First-principles data

Within r2SCAN, N trapped at a vacancy of Al in RhAl (space group Pm-3m) (N next to 4 Al and 1 Rh, one Rh atom moved from its own site to a site of Al) is found to have a lowest of the three local vibrational mode energies of N (host atoms fixed) of 61 meV, a ħω_2 of N in the frozen host (ω1 ≤ ω2 ≤ ω3) of 65 meV and an energy of the highest of the three local vibrational modes of N in a frozen host lattice of 70 meV.